crystal, symmetry, case, functional, remark, total density-of-states effective mass at room temperature [m₀], band-edge effective density of states at room temperature [×10¹⁹ per cm³], calculated Seebeck coefficient S at room temperature and 1 × 10¹⁸ cm⁻³ [μV/K], calculated maximum power factor S²σ at room temperature [μW/(cm K²)], electronic dielectric constant, static relative permittivity
hexagonal Li2O2, P6_3/mmc, free holes, PBEsol on HSE06 bands with spin–orbit coupling, "At their thermal speed the carriers would travel less than 0.5 nm between collisions, so transport in bands, which the calculation assumes, doesn't hold", 8.5, 62, 710, 8.7, 2.70, 8.6
zinc blende InP, -, electron transport, PBEsol on HSE06 bands, -, 0.088, 0.066, -150, 15, 9.40, 12.3
wurtzite ZnSe, P6_3mc, electron transport, PBEsol on HSE06 bands, -, 0.14, 0.13, -210, 5.4, 6.10, 9.1
wurtzite SiC, -, free holes, PBEsol on HSE06 bands with spin–orbit coupling, -, 1.7, 5.4, 520, 41, 6.40, 9.9
zinc blende BeS, -, electron transport, PBEsol on HSE06 bands, -, 0.82, 1.9, -420, 49, 4.80, 6.8
2H-MoTe2, P63/mmc, electrons, PBEsol on HSE06 bands with spin–orbit coupling, -, 1.8, 6.1, -500, 30, 14.3, 15.6
wurtzite MgTe, -, electron transport, PBEsol on HSE06 bands with spin–orbit coupling, -, 0.18, 0.20, -240, 4.2, 5.00, 7.4
MgZn3Se4, P-43m, electrons, PBEsol on HSE06 bands, -, 0.15, 0.15, -220, 4.5, 5.50, 8.6
alpha-Ga2O3, -, electron transport, PBEsol on HSE06 bands, -, 0.26, 0.33, -270, 5.8, 3.90, 14.5
ZrSiO4, I41/amd, electrons, PBEsol on HSE06 bands, -, 10, 81, -710, 11, 3.70, 12.5
CuAu-ordered InGaP2, P-4m2, holes, PBEsol on HSE06 bands with spin–orbit coupling, -, 0.49, 0.86, 390, 20, 9.20, 11.9
MgGeAs2, I-42d, holes, PBEsol on HSE06 bands with spin–orbit coupling, -, 0.34, 0.50, 310, 13, 9.80, 12.0
AlSb, F-43m, free holes, PBEsol on HSE06 bands with spin–orbit coupling, -, 0.61, 1.2, 370, 25, 10.5, 11.8
Mg2Si, Fm-3m, electron transport, PBEsol on HSE06 bands, The power factor isn't converged with the carriers' mesh of wavevectors, 0.59, 1.1, -370, 29, 14.0, 21.8
chalcopyrite CdSiAs2, I-42d, electrons, PBEsol on HSE06 bands, -, 0.087, 0.064, -170, 18, 10.8, 13.3